Calculated properties

Crystal, Case, Functional, Remark, ²⁹Si isotropic hf coupling (Axx + Ayy + Azz)/3 [MHz], Anisotropic ²⁹Si hyperfine constant b (A∥ = a + 2b) [MHz]
diamond cubic Si, "Pt_Si defect, charge -1, spin 1/2, about C1 symmetry, nucleus: Si with 1 Pt at 2.34 Å and 3 Si at 2.34 to 2.38 Å, 2.34 Å from the atom with the most spin", DD-PBE0 on HSE06 geometries, "not the lowest state that a search found; the ground state is unsure; rough, as it's sensitive to the k-mesh; the isotropic part lacks core polarization", -100, -17.4